Calculations on the Ag₅F₄S(110) surface [#87] (slab thickness = 11.0 Å) with r2SCAN yield a DOS near EF (about ±0.2 eV) of 0.422 states/eV per atom.
Calculations on Ir_Ni in rhombohedral CNi₃ (substituted fraction x = 1/24) with AM05 yield a DOS near EF (about ±0.4 eV) of 0.637 states/eV per atom.
Calculations on the CdRb₂S₄Zn₂(010) surface [#12] (slab thickness = 3.9 Å) with HSE06 yield a theoretical smallest valence-to-conduction band gap at the same k-point of 3.624 eV.
Calculations on V_Cl (q = 0) in Cl₃InMg [#221] (40-atom supercell, elemental reference states) with PBEsol yield a formation enthalpy of 4.07 eV.